Computed values

- AlN(0001) with 75% F coverage relative to the top-layer Al sites, surface Al atom (bonded to F and 3 N; 1.7 Å below the adsorbate-free surface's top heavy atom) beside intact adsorbed BCl3, surface coverage 1.00 nm⁻²: PBEsol ΔSCF on r2SCAN+rVV10 geometries (remark: its lab check passed, but had no case like this; the slab has an unscreened polarization field; the slab's own field lowers the top's lines by roughly 0.55 eV against the substrate's; a bond of the surface opens) Al 2p3/2 core-level shift with respect to the substrate line -0.34 eV
- bare (0001) surface of α-Al2O3, surface Al atom (bonded to 3 O, and to Cl of the adsorbate; 0.3 Å above the adsorbate-free surface's top heavy atom) beside intact adsorbed WOCl4, surface coverage 0.73 nm⁻²: HSE06 ΔSCF on r2SCAN+rVV10 geometries (remark: its lab check passed, but had no case like this; partly dissociated, with a bond stretched by over 18%; at best metastable, as a reacted form is lower; a bond of the surface opens) Al 2p3/2 core-level shift with respect to the substrate line 0.26 eV